{"formula": "N2H4 adsorbed on the (321) face of molybdenum with an existing adlayer of 1.8 acac/nm²", "case": "1.67 nm² cell, acac: acetylacetonate", "xc": "rev-vdW-DF2", "remark": "this method missed its lab check on clean surfaces; the layer has a lower arrangement that the search missed; the clean surface's cell may differ in width", "ΔE_ads relative to the clean surface (positive = weaker adsorption) [eV]": 0.12}
{"formula": "NO adsorbed on the (111) face of rhodium with an existing adlayer of 1.9 acac/nm²", "case": "1.57 nm² cell, acac: acetylacetonate", "xc": "r2SCAN+rVV10//rev-vdW-DF2", "remark": "the same calculation in rev-vdW-DF2 missed its lab check on clean surfaces; the slab's lower magnetic state isn't used; the clean surface's cell may differ in width", "ΔE_ads relative to the clean surface (positive = weaker adsorption) [eV]": -0.07}
{"formula": "RuCl4 on Ru(0001) with 9.8 preadsorbed O atoms per nm²", "case": "supercell area of 1.02 nm²", "xc": "optB88-vdW//rev-vdW-DF2", "remark": "the same calculation in rev-vdW-DF2 missed its lab check on clean surfaces; it may split as it lands", "ΔE_ads relative to the clean surface (positive = weaker adsorption) [eV]": 3.52}
{"formula": "OH adsorbed on Ir(111) precovered with 1.2 (EtCp) per nm²", "case": "1.61 nm² cell", "xc": "r2SCAN+rVV10//rev-vdW-DF2", "remark": "the same calculation in rev-vdW-DF2 missed its lab check on clean surfaces; the clean surface's cell may differ in width", "ΔE_ads relative to the clean surface (positive = weaker adsorption) [eV]": -0.03}